DFT results

We ran PBEsol+DMFT on Ni3Pd3Pt2 [Pmmm] (lattice fixed to that of Fe2Pd3Ni3) and found that its calculated electronic band gap is 0.00 eV.
We ran HSE on Pb2Ru2LaSr [P4mm] (lattice fixed to that of SrLaRu2Ge2) and found that its calculated electronic band gap is 0.00 eV.